DFT results

| Crystal | System | Method | Hirshfeld charge on the Rh in the first product [e] | O-H distance (new bond in the second product) [Å] | O-H Mayer bond order (new bond in the second product) | Hirshfeld charge on the O in the second product [e] |
|---|---|---|---|---|---|---|
| gas-phase abstraction Rh(EtCp)(chd) + OH → Rh(cyclo[C(CHCH3)CHCHCHCH])(chd) + H2O | chd: 1,3-cyclohexadiene | ωB97X-D3(BJ) | 0.33 | 0.96 | 1.00 | -0.33 |